r2SCAN predicts that N on Si's site at the 30° Shockley partial in Si [#227] (Burgers vector 1/6⟨112⟩, line along ⟨110⟩, glide plane (111), core structure: glide set, with its core atoms paired along the line, one defect per 15.4 Å of line) (remark: this method missed its lab check) has a defect–dislocation binding energy for q = 0, positive for attraction of 1.27 eV and a defect–dislocation binding energy for q = +1, positive for attraction of 1.25 eV.
r2SCAN+rVV10 on rescaled r2SCAN geometries gives He trapped at a vacancy of Al in Al3Sc [#221] (remark: not checked against measurements) a log₁₀(N_vac/N_host) for a trapped He fraction of 0.5 at T = 100 °C of -24.4, a log₁₀(N_vac/N_host) for a trapped He fraction of 0.5 at T = 400 °C of -14.1 and a log₁₀(N_vac/N_host) for a trapped He fraction of 0.5 at T = 800 °C of -9.3.
r2SCAN+rVV10 gives a polar o-phase (Pca21) HfO2 (001) film with 6 layers of metal ions and vacuum on both sides (polar axis c, with 2 × (OH⁻ added on the positive face and H⁺ added on the negative face) per 26 Å² cell, faces named by its polarization as cut) (remark: not checked against measurements; the film left that phase as it relaxed, and what it became depends on the search; sensitive to the arrangement of H; the k-mesh can miss a band edge) an ionization potential of the positively poled surface of 6.72 eV, an E_vac − E_VBM at the negative polar surface of 6.72 eV, an electron affinity E_vac − EC on the side with positive bound polarization charge of 2.18 eV, an electron affinity χ of the negatively poled surface of 2.19 eV and a calculated band-gap energy (counting any surface states) of 4.5 eV.
transition-state theory on rev-vdW-DF2//r2SCAN+rVV10 predicts that the reaction Mo(CO)6 → Mo(CO)5* + CO* at a full inhibitor layer of pyrrole (bound by pyrrole → C4H4N* + ½ H2; 4.6 per nm²) on clean Mo(110) (1.54 nm² supercell, gas pressure 10 Pa) (remark: not checked against measurements; a structure isn't fully relaxed; from a constrained structure, not a true saddle; the final products' energy is unknown; with estimated vibrations) has a log10 of the net rate per site in s⁻¹ at 150 °C, ignoring competing reactions of -42.8, a log10 of the net rate per site in s⁻¹ at 250 °C, ignoring competing reactions of -35.4 and a log10 of the net rate per site in s⁻¹ at 350 °C, ignoring competing reactions of -30.2.
transition-state theory on HSE06//r2SCAN+rVV10 with r2SCAN+rVV10's prefactor predicts that a single Rh adatom on bare α-Al2O3(0001) (remark: the same calculation in r2SCAN+rVV10 missed its lab check on barriers) has a k_hop per path along the easiest direction (T = 25 °C) of 1e+07 s⁻¹, a k_hop per path along the easiest direction (T = 100 °C) of 1.2e+08 s⁻¹, a k_hop per path along the easiest direction (T = 250 °C) of 2.1e+09 s⁻¹ and a k_hop per path along the easiest direction (T = 400 °C) of 1e+10 s⁻¹.
DD-PBE0 on r2SCAN geometries predicts that an Sb atom inserted into amorphous Al2O3 (q = +4, midgap Fermi level, mean over the most stable site in each supercell) (remark: not checked against measurements; a learned potential made the glass; charge or spin leaves the guest in some cells; an electronic state is unsure) has a formation energy with μ_Sb set to the energy of an isolated Sb atom of 2.23 eV.
rev-vdW-DF2 gives the P_Ru substitutional defect in the outermost plane of the stepped Ru(10-15) facet a height of P relative to the top atomic plane of the clean surface of -0.18 Å, a deviation of the phosphorus atom from the regular lattice position of 0.19 Å, a shortest P–Ru distance of 2.39 Å, a Bader net atomic charge Q(P) of -0.33 e and a maximum relaxation distance of any host atom of 0.07 Å.
PBEsol on r2SCAN+rVV10 geometries gives perovskite-phase SrTiO3 with La occupying 1 of the Sr sites and Al occupying 1 of the Ti sites in 4 formula units (lowest-energy ordering found, film strained -2% biaxially in the (001) plane, symmetry P2, pseudocubic axes chosen so that a ≤ b) (remark: not checked against measurements; for one orientation of the dopants) an average strontium Born charge along a of 2.57 e, a ⟨Z*bb⟩ of Sr of 2.50 e, a mean Z*cc(Sr) of 2.67 e, an average lanthanum Born charge along a of 4.09 e, a ⟨Z*bb⟩ of La of 4.39 e and a mean Z*cc(La) of 4.38 e.
RPBE//r2SCAN+rVV10 predicts that a rearranged form of bare β-Ga2O3(010), after replacing 2.9 O per nm² by S (1.37 nm² cell) has a vacuum-level shift ΔE_vac from the unmodified surface, with the slab-interior potential as reference of 0.20 eV.
r2SCAN ΔSCF predicts that an In atom (neighbours O at 2.10, 2.13, 2.21, 2.23, 2.24 and 2.27 Å; nearest metal In at 3.19 Å) in amorphous In-Ga-Zn oxide (In:Ga:Zn = 10:1:1) (defect-free, quenched sample 4) (remark: not checked against measurements; a learned potential made the glass) has a XPS chemical shift ΔEb of the In 3d level relative to its mean in the defect-free film of -0.13 eV.
r2SCAN+rVV10 gives one Kr atom in a-SiO2 (normal density, bond-switching model) (diffusion bottleneck of a single cell, in an Si7O7 ring, centered 2.27 Å from the closest atom of the guest-free glass, closest contact d(Kr–O) = 2.65 Å) (remark: this method missed its lab check on average over such films; the glass is a bond-switching model) an Ea for permeation (highest transition state on the easiest route through the glass vs. the free gas) of 1.37 eV, a diffusion barrier (highest point on the lowest-barrier path through the glass, relative to the lowest-energy site) of 1.66 eV and a zero-point contribution to the permeation barrier of 0.02 eV.
LAK on r2SCAN geometries gives an O atom (bonded to 1 In, 1 Ga and 1 Zn at 1.86 to 2.08 Å) in a-InGaZnO4 model prepared by cooling at 270 K/ps (sample 7, generated by quenching, no defect introduced) (remark: such values missed their lab check; a learned potential made the glass) a ¹⁷O C_Q of 4.78 MHz.